| formula | case | theory | remark | reaction enthalpy at 298 K [eV] |
|---|---|---|---|---|
| reaction Ru(dmbd)(CO)3(g) + 5/4 CH3OH(g) → Ru(s) + 5/4 dmbd(g) + 3/2 CO2(g) + 5/4 HCHO(g) | dmbd: 2,3-dimethylbutadiene | ωB97M(2) with measured sublimation enthalpies | the same calculation in ωB97M-V missed its lab check | 0.96 |
| reaction Ir(cod)Cp(g) + 1/2 chd(g) → Ir(s) + cod(g) + 1/2 C6H6(g) + CpH(g) | chd: 1,3-cyclohexadiene, cod: 1,5-cyclooctadiene | ωB97M(2) with measured sublimation enthalpies | the same calculation in ωB97M-V missed its lab check | 0.89 |
| reaction Mo(PhEt)2(g) + 32 N2O(g) → Mo(s) + 16 CO2(g) + 10 H2(g) + 32 N2(g) | PhEt: ethylbenzene | CCSD(T) with measured sublimation enthalpies | - | -95.63 |
| the reaction RhF6(g) + 3/2 SiH4(g) → Rh(s) + 3/2 SiF4(g) + 3 H2(g) | - | ωB97M(2) with measured sublimation enthalpies | the same calculation in ωB97M-V missed its lab check | -17.74 |